At the r²SCAN+SOC level, substitutional Mn on the Si site (site 2 of 2) in 4H-SiC (P63mc) (1 in 16) shows a net spin moment of the cell of 3 μB, a largest spin moment on one atom of 3.053 μB and a largest orbital moment on one atom, in size of 0.003 μB.
At the PBEsol+SOC level, substitutional Au on the Si site in In2Si2O7 (Fd-3m) (1 in 8) shows a net spin moment of the cell of 0.990 μB, a largest spin moment on one atom of 0.353 μB and a largest orbital moment on one atom, in size of 0.132 μB.
According to r²SCAN, a neutral Cl vacancy (site 1 of 2) in In2LaKCl6 (R3) (30-atom cell) has a net spin moment of the cell of 1 μB and a largest spin moment on one atom of 0.153 μB.
According to GGA-PBEsol, substitutional Ti on the Bi site (site 2 of 3) in Bi2S3 (P-1) (1 in 12) (remark: doubtful: the moment doesn't fit the electron count, so bands are partly filled on this k-mesh) has a net spin moment of the cell of 0.776 μB and a largest spin moment on one atom of 0.517 μB.
At the mBEEF level, Sb substituting for Se in CsHSe (R3m) (1 in 16) shows a net spin moment of the cell of 1.007 μB.
At the GGA-PBEsol level, substitutional Sn on the Bi site in BiLuSr2O6 (R-3) (1 in 4) (remark: doubtful) shows a net spin moment of the cell of 0.346 μB and a largest spin moment on one atom of 0.031 μB.
At the HSE level, neutral interstitial O in CoIrSrO6 (P312) (27-atom cell) shows a net spin moment of the cell of 6 μB and a largest spin moment on one atom of 0.880 μB.
According to r²SCAN, substitutional Hf on the Ta site in Ta2Ca2O7 (C2/m) (1 in 6) has a net spin moment of the cell of 1 μB and a largest spin moment on one atom of 0.407 μB.
According to LDA, Cu substituting for Sn in 1T-SnSe2 (P-3m1) (1 in 9) (remark: doubtful) has a net spin moment of the cell of 0.127 μB and a largest spin moment on one atom of 0.024 μB.
At the LDA level, a neutral Ba vacancy in BaKSb (P31m) (27-atom cell) (remark: doubtful: the moment doesn't fit the electron count, so bands are partly filled on this k-mesh) shows a net spin moment of the cell of 0.997 μB and a largest spin moment on one atom of 0.128 μB.
At the mTASK level, substitutional Mn on the Zn site in ZnBa2O3 (C2/c) (1 in 4) shows a net spin moment of the cell of 5 μB.
At the r²SCAN level, a neutral C vacancy in AlYCO (P63mc) (32-atom cell) (remark: doubtful) shows a net spin moment of the cell of 0.125 μB and a largest spin moment on one atom of 0.013 μB.
At the LDA level, neutral interstitial Sb in TlCaSbCl6 (P312) (27-atom cell) shows a net spin moment of the cell of 1 μB and a largest spin moment on one atom of 0.294 μB.
At the r²SCAN level, substitutional Re on the Ti site in ramsdellite-type TiO2 (1 in 8) shows a net spin moment of the cell of 3 μB and a largest spin moment on one atom of 1.546 μB.
At the GGA-PBEsol level, substitutional Ga on the Pd site (site 2 of 2) in Pd3CaBa2O6 (Fmmm) (1 in 6) shows a net spin moment of the cell of 1 μB and a largest spin moment on one atom of 0.567 μB.
According to BLYP, a neutral Mg vacancy in RbMgBi (P4/nmm) (24-atom cell) has a net spin moment of the cell of 0.005 μB and a largest spin moment on one atom of 0.001 μB.